Computed values

PBEsol on HSE06 geometries gives the vacancy-W pair (V_In–W_In) in IGZO (space group P2/m, #10) (Ga and Zn ordered in rows, charge +1, spin 1/2, on the In site with 6 O at a mean 2.19 Å and the In site with 6 O at a mean 2.19 Å, about C1 symmetry, nucleus: In with 6 O at 2.13 to 2.24 Å, 5.06 Å from the atom with the most spin) (remark: the isotropic part lacks core polarization) an isotropic hyperfine coupling constant a_iso for ¹¹⁵In of -5.57 MHz and an axial component of the ¹¹⁵In hyperfine tensor, (A∥ − a_iso)/2 of 0.24 MHz.

harmonic transition-state theory on rev-vdW-DF2 predicts that the reaction Ru(acac)2* → Ru(acac)* + acac* on Ru(10-11) (acac: acetylacetonate) (remark: this method missed its lab check on barriers; no saddle, and the path may rise further) has a decadic logarithm of the forward rate coefficient in s⁻¹ at 200 °C of 2.0, a decadic logarithm of the forward rate coefficient in s⁻¹ at 300 °C of 4.1 and a decadic logarithm of the forward rate coefficient in s⁻¹ at 400 °C of 5.6.

PBEsol ΔSCF on r2SCAN+rVV10 geometries predicts that a C atom (bonded to 3 H and N; one of 3 alike) of intact adsorbed NMe3 on Mo(110) (clean surface) (surface coverage 0.89 nm⁻²) (remark: its lab check passed, but had no case like this) has a C 1s binding energy (referenced to the Fermi level, calibrated to one measured line) of 285.69 eV.

PBE0-D3(BJ)/SMD//B3LYP-D4 with no outer waters gives the stepwise complex formation reaction [IrCl(H2O)5]²⁺ + Cl⁻ ⇌ [IrCl2(H2O)4]⁺ + H2O in aqueous medium (remark: the same calculation in ωB97M-V/SMD missed its lab check; the method's mean absolute error on like measurements is 8.8 log units; a structure keeps a stray imaginary mode) a log10 K_assoc at T = 25 °C of 13.0.

r2SCAN+rVV10//rev-vdW-DF2 gives CH3NH2 adsorbate on the aluminum-terminated (001) face of θ-CuAl2 (remark: the same calculation in rev-vdW-DF2 missed its lab check on binding energies) a Gibbs free energy change on adsorption (harmonic) at 200 °C and 10 Pa of 0.02 eV, a Gibbs free energy change on adsorption (harmonic) at 300 °C and 10 Pa of 0.26 eV and a Gibbs free energy change on adsorption (harmonic) at 400 °C and 10 Pa of 0.50 eV.

r2SCAN+rVV10 gives a free-standing (001) film of 6 cation layers cut from polar orthorhombic (Pca21) HfO2 (polar axis c, with 2 H2O taken up on each face and 1 × (H⁺ taken off on the positive face and H⁺ added on the negative face) per 26 Å² cell) (remark: not checked against measurements) a γ_surf (mean of both faces, relative to the crystal and free H2O at 0 K) of -0.18 J/m^2, a relative energy (references: bulk monoclinic P21/c and free H2O, 0 K) of -4.8 meV per cation and a ΔE_bulk of the parent phase relative to the m-phase (P21/c) of 44.8 meV per cation.

ωB97M-V//r2SCAN+rVV10 predicts that trisilylamine adsorbed on bare Ge(100), with buckled dimers (p(2×2)) (coverage 0.78 per nm², reacted: split into Si3NH8 (on Ge) and H (on Ge), 1 Si-H bond opened) (remark: the same calculation in r2SCAN+rVV10 missed its lab check; other products may be lower) has an adsorption energy of the reacted state relative to the gas-phase molecule (negative if exothermic) of -2.18 eV.

r2SCAN + T-matrix and Boltzmann transport predicts that Ge on Al's site in wurtzite AlN (space group P63mc) (charge -1, no free-carrier scattering, averaged over directions) (remark: this method missed its lab check on dopants that give free carriers; the defect's scattering is probably a little low) has a defect concentration for a 10% reduction in lattice thermal conductivity at room temperature of 1.9e+18 per cm³ and a defect concentration for a 50% reduction in lattice thermal conductivity at room temperature of 3.3e+19 per cm³.

PBE0-D3(BJ)/SMD//B3LYP-D4 with no outer waters gives [SiO2(OH)2]²⁻ + C6H8O7 ⇌ [Si(C6H5O7)(OH)3]²⁻ + H2O in water (ligand, in any protonation state: citrate) (remark: not checked against measurements, and ωB97M-V/SMD's mean absolute error on binding constants is 8.1 log units) a log10(K_eq) at T = 25 °C of 29.0.

optB88-vdW//r2SCAN+rVV10 predicts that the reaction RuO4 → RuO3* + O* at a full inhibitor layer of bis(dimethylamino)dimethylsilane (bound by SiMe2(NMe2)2 → SiC4H12N* + C2H6N*; 1.1 per nm²), less one molecule per cell, on TiN (100), bare (lateral cell area: 1.78 nm²) (remark: not checked against measurements; its electronic state is in doubt; other bonds change too) has a ΔE, separated reactants → adsorbed products of -8.09 eV.

ωB97X-D3(BJ) gives the product complex of the gas-phase reaction MoO2Br2 + Si(OCH3)(OSiH3)3 → MoO2(OSi(OSiH3)3)Br + CH3Br (singlet; second reactant: a molecular model of a methoxy group; surface modeled: silica) a C–Br distance (bond formed in the reaction) of 1.93 angstrom and a Mayer bond order of the new C–Br bond made by the reaction of 0.98.

PBE0-D3(BJ)/SMD//B3LYP-D4 gives acid attack by aqueous H3O⁺ on the silicon nitride model cluster Si(OH)3-NH2 with hydrolysis of its Si–N bond (plus 3 explicit H2O, etchant conc. 1 M, proceeding associatively) (remark: this method missed its lab check) a Gibbs free energy of association of the separated reactants into the reactant complex at 25 °C of -14.4 kJ mol⁻¹, a Gibbs free energy change at 25 °C from the separated reactants to transition state 1 (Si-O bond-forming step) of 1.8 kJ mol⁻¹, a relative Gibbs energy of intermediate 1 (adduct, 25 °C, separated reactants = 0) of -9.9 kJ mol⁻¹, a free energy of intermediate 2 (an adduct) with respect to the isolated reactants at 25 °C of 0.0 kJ mol⁻¹, a ΔG‡ for Si-N bond cleavage via TS3 measured from the separated reactants at 25 °C of 14.7 kJ mol⁻¹ and a free energy of the product complex with respect to the isolated reactants at 25 °C of -72.9 kJ mol⁻¹.

GGA-PBEsol gives a single Cu adatom on Cu(111) with 25% of the surface-layer atoms replaced by Pb (remark: not checked against measurements; the added element's arrangement is assumed) an adatom migration barrier for hopping in the most favorable direction of 0.516 eV and an exchange diffusion barrier with a surface atom of 0.991 eV.

ωB97X-D3(BJ) predicts that gaseous TiCp(NH2)2⁺ (singlet, cation of: diamido(cyclopentadienyl)titanium) has a ZPVE of 3.710 eV.

HSE06-D3//r2SCAN+rVV10 gives AlMe2Cl adsorbed on 4H-SiC(000-1), with one H on each top C atom (associative (non-dissociative) adsorption at 1.02 nm⁻²) (remark: not checked against measurements) an E_ad with ½ E([AlMe2Cl]2) as the gas-phase reference of 0.10 eV.

rev-vdW-DF2 gives SiF2I* on the Ni-terminated δ-Ni2Si(100) surface (axes b < a < c) (remark: a bond is so stretched that an adsorbate may be little more than its pieces) a minimum bond length from adsorbed-species silicon to surface nickel of 2.17 angstrom, a minimum bond length from adsorbed-species iodine to surface nickel of 2.57 angstrom and a F–Si bond length in the adsorbate of 1.60 angstrom.

r2SCAN+rVV10//rev-vdW-DF2 predicts that SiBr3CH3 adsorbed on Si-terminated tetragonal MoSi2(112) (remark: the same calculation in rev-vdW-DF2 missed its lab check on binding energies) has a Gibbs free energy change on adsorption (harmonic) at 200 °C and 10 Pa of 0.74 eV, a Gibbs free energy change on adsorption (harmonic) at 300 °C and 10 Pa of 1.00 eV and a Gibbs free energy change on adsorption (harmonic) at 400 °C and 10 Pa of 1.25 eV.

B2GP-PLYP-D3(BJ)//ωB97X-D3(BJ) gives the gas-phase dissociative ionization e⁻ + AlH(NEtMe) → AlH⁺ + NEtMe + 2 e⁻ (remark: not checked against measurements) a thermodynamic energy threshold E_thr at 0 K of 10.61 eV.

r2SCAN+rVV10 predicts that a zero-bias MIM junction of FE Hf0.5Zr0.5O2(001) (Pca2_1) with W(110) on both sides (8 cation planes thick, ordered alloy, bcc W strained to fit the film, abrupt single-domain model, polarization counted from cubic fluorite, with 1/2 O added for each outermost cation at its top interface, polarized toward the top interface, at the interface that the polarization points toward) (remark: not checked against measurements) has a density of atomic contacts across the interface between film-side O and electrode-side W of 20.2 per nm², a d_min(O_film–W_electrode) of 2.07 angstrom, a mean contact distance d(O_film–W_electrode) of 2.18 angstrom, a density of atomic contacts across the interface between film-side Zr and electrode-side W of 15.1 per nm², a d_min(Zr_film–W_electrode) of 2.89 angstrom and a mean contact distance d(Zr_film–W_electrode) of 3.35 angstrom.

HSE06 on r2SCAN+rVV10 geometries predicts that orthorhombic Pca2_1 HfO2 with Al and Ti on 12.5% and 6.25% of the cation sites and compensating V_O on 3.12% of the O sites (zero stress, single Hf26Al4Ti2O62 SQS cell, homogeneous polarization switching with polar and spacer layers interchanged) (remark: the polar phase is strongly distorted) has a theoretical E_g (at the transition state) of 4.67 eV.

DFT-LDA gives an antiparallel MoSe2-on-WSe2 heterobilayer with AbA CbC stacking (sites labeled bottom to top, uppercase for anions, layers strained to the same lattice parameter, carriers induced equally by top and bottom gates, Fermi-Dirac occupations at 300 K, frozen geometry) (remark: not checked against measurements) an electronic free energy relative to AbA BaB stacking with 3×10¹³ holes per cm² of 37.65 meV per unit cell, an electronic free energy relative to AbA BaB stacking with 1×10¹³ holes per cm² of 36.69 meV per unit cell, an electronic free energy relative to AbA BaB stacking with 0.3×10¹³ holes per cm² of 36.25 meV per unit cell, an electronic free energy relative to AbA BaB stacking with no carriers of 36.05 meV per unit cell, an electronic free energy relative to AbA BaB stacking with 0.3×10¹³ electrons per cm² of 36.20 meV per unit cell and an electronic free energy relative to AbA BaB stacking with 1×10¹³ electrons per cm² of 36.51 meV per unit cell.

RPBE//rev-vdW-DF2 predicts that the surface reaction CHCHCHCHC_ads → CHCHCHC_ads + CH_ads at the Al/Rh-terminated (110) surface of RhAl (remark: not checked against measurements) has a ΔE of reaction with adsorbates at infinite separation of 0.81 eV.

rev-vdW-DF2 gives CH2(a) → CH(a) + H(a) on the Ir(111) surface with a preadsorbed carbon density of 3.9 atoms/nm² (simulation cell of 1.03 nm² in the surface plane) (remark: this method missed its lab check on clean surfaces' barriers; the layer rearranges into a lower form than its reference; the search may have missed a lower arrangement of the layer) a reverse activation energy relative to the separately adsorbed products of 0.49 eV.

HSE gives the H-N pair (H_i–N_O) in alpha-quartz silica (space group P3_221, #154) (ground-state structure at each charge state q) (remark: not checked against measurements) a (+/0) level relative to the valence band maximum of 1.18 eV, a pressure coefficient of the energy separation from the VBM up to the (+1/0) level of 22 meV/GPa and a pressure coefficient of the depth of the (+1/0) charge transition level below the conduction band edge of 83 meV/GPa.